(cyclopentadienyl)tris(dimethylamido)hafnium adsorbed on a full inhibitor layer of pivalic acid (bound by tBuCOOH → C5H9O2* + ½ H2; 3.4 per nm²) on Cu (111), bare (1.48 nm² surface unit cell, gas-phase pressure of 10 Pa) was studied in transition-state theory on rev-vdW-DF2//r2SCAN+rVV10 (remark: not checked against measurements; with estimated vibrations), where its log10 of the equilibrium fractional coverage by the intact molecule, ignoring reactions (250 °C) equals -10.6.
an isolated pair of neutral Cu and Pt atoms (lowest electronic state found, relative to the separate atoms) was studied in scalar-relativistic r2SCAN (remark: not checked against measurements), where its interaction energy (0.8 Å apart) equals 445.4 eV and its interaction energy (0.9 Å apart) equals 265.7 eV.
Within PBE0-D3(BJ)//ωB97X-D3(BJ) (ωB97X-V for some structures), the reactant complex of the gas-phase oxidative addition MoCp(CO)(NO) + CH3CH2I → Mo(C2H5)CpI(CO)(NO) (singlet) (remark: not checked against measurements) is found to have an enthalpy at 298 K relative to the separated reactants of -128.4 kJ/mol.
A vacancy of O in rutile TiO2 (P42/mnm) (charge 0, spin 1, about C1 symmetry, nucleus: O with 3 Ti at 1.88 to 2.03 Å, 2.03 Å from the atom with the most spin) was studied in PBEsol on HSE06 geometries (remark: the sign means little, as η is near 1), where its quadrupole coupling eQVzz/h of ¹⁷O equals -1.15 MHz.
Within PBE0-D3(BJ)//ωB97X-D3(BJ), the gas-phase ion-pair formation e⁻ + PH2(SiMe3) → PH(SiMe3)⁺ (rearranged) + H⁻ + e⁻ (remark: not checked against measurements) is found to have a thermochemical threshold energy at 0 K of 9.88 eV.
A Zn atom occupying a Ba lattice site in tetragonal TiBaO$_{3}$ (P4mm) was studied in r2SCAN meta-GGA (remark: the perfect host is probably unstable at 0 K), where its Bader charge of the Zn atom (defect charge 0) equals 1.33 e.
Within HSE06-D3(BJ)//r2SCAN+rVV10, the reaction Mg* + 2 F* + 2 SiCl4(g) → Mg vacancy + MgCl2(g) + 2 SiFCl3(g) at a top Mg atom (originally bonded to 5 F) on MgF$_{2}$ (110) (simulation cell with a 1.58 nm² cross-section parallel to the surface) (remark: r2SCAN+rVV10 missed its lab check on which materials etch) is found to have an overall reaction energy per atom removed of 4.56 eV.
The reaction MoOCl4 → MoOCl3* + Cl* (opening one of the surface's Si-O bonds) on a-SiO$_{2}$ (4.1 Si-CH$_{3}$/nm²) (cell footprint 1.45 nm²) was studied in r2SCAN+rVV10 (remark: may include the release of crowding strain; one patch of a glass that a learned potential made; the slab may have a lower form), where its length of the new Mo-O bond in the product equals 1.85 Å and its length of the new Cl-Si bond in the product equals 2.05 Å.